Computed values

We ran DFT (r2SCAN) on a S-on-Cl substitution in cubic AgCl₆CoRb₂ (space group No. 225) (1 in 24) (remark: doubtful: the run may have ended in a false, metastable or unconverged electronic or spin state) and found that its cell spin magnetic moment is 9 Bohr magnetons and its maximum local spin moment is 2.294 Bohr magnetons.

We ran hybrid DFT (HSE06) on Li substituting for Fe in L12 Fe3Pt (space group Pm-3m) (1 in 24) and found that its cell spin magnetic moment is 75 Bohr magnetons and its maximum local spin moment is 3.439 Bohr magnetons.

We ran DFT (LDA) on a neutral native Ca interstitial in rhombohedral CaI₆Th (space group No. 148) (32-atom cell) (remark: doubtful: the moment doesn't fit the electron count, so bands are partly filled on this k-mesh) and found that its cell spin magnetic moment is 1.322 Bohr magnetons and its maximum local spin moment is 0.171 Bohr magnetons.

When Si substituting for P in Al4N3P (space group Pm) (1 in 4) is calculated with DFT (r2SCAN), the cell spin magnetic moment is 1 Bohr magnetons and the maximum local spin moment is 0.070 Bohr magnetons.

We ran DFT (r2SCAN) on a Co-on-Ag substitution in monoclinic AgLaSeTe (space group No. 14) (12.5% Co) and found that its cell spin magnetic moment is 2 Bohr magnetons and its maximum local spin moment is 1.887 Bohr magnetons.

We ran DFT-PBEsol on a neutral Ni vacancy defect in K2NiF4-type F₄NiRb₂ (28-atom cell) and found that its cell spin magnetic moment is 0.000 Bohr magnetons and its maximum local spin moment is 1.206 Bohr magnetons.

When a Sc-on-Mg substitution in cubic GaMgNbOs (space group No. 216) (1 in 8) is calculated with DFT-PBEsol (remark: doubtful), the cell spin magnetic moment is 0.483 Bohr magnetons and the maximum local spin moment is 0.121 Bohr magnetons.

When a Nb-on-Hf substitution (6-fold site) in monoclinic Ca₄Hf₄O₁₁ (space group No. 6) (1 in 8) is calculated with DFT-PBEsol (remark: doubtful: the moment doesn't fit the electron count, so bands are partly filled on this k-mesh), the cell spin magnetic moment is 0.555 Bohr magnetons and the maximum local spin moment is 0.245 Bohr magnetons.

We ran optPBE-vdW on a Ge-on-Al substitution in orthorhombic Al₂Se₄Sr (space group No. 66) (1 in 16) and found that its cell spin magnetic moment is 1 Bohr magnetons and its maximum local spin moment is 0.159 Bohr magnetons.

We ran r2SCAN+rVV10 on an Ir-on-Cd substitution in rhombohedral CCdN₂ (space group No. 166) (1 in 8) (remark: doubtful: the moment doesn't fit the electron count, so bands are partly filled on this k-mesh) and found that its cell spin magnetic moment is 0.556 Bohr magnetons and its maximum local spin moment is 0.210 Bohr magnetons.

When a neutral Sb vacancy defect (next to 1 Ga and 3 In) in rhombohedral Ga₃InP₂Sb₂ (space group No. 160) (32-atom cell) is calculated with DFT (r2SCAN) (remark: doubtful: the moment doesn't fit the electron count, so bands are partly filled on this k-mesh), the cell spin magnetic moment is 0.793 Bohr magnetons and the maximum local spin moment is 0.067 Bohr magnetons.

We ran r2SCAN+rVV10 on P substituting for O (5-fold site) in BaAl2O4 (space group P6322) (1 in 24) and found that its cell spin magnetic moment is 1 Bohr magnetons and its maximum local spin moment is 0.427 Bohr magnetons.